DFT results

With r2SCAN, we obtain for the (11-21) surface plane of LaPd3Pt2 (P6/mmm, No. 191) a surface energy of 1.50 J/m2.
Calculations on the (111) surface plane of ScNbRu2 (Fm-3m, No. 225) with r2SCAN+rVV10 yield a surface energy of 3.02 J/m2.